DFT results

Sc2PCl3 (space group P4/mmm) / PET-MAD-S 1.6 (machine-learned potential) / volume 23 Å³/atom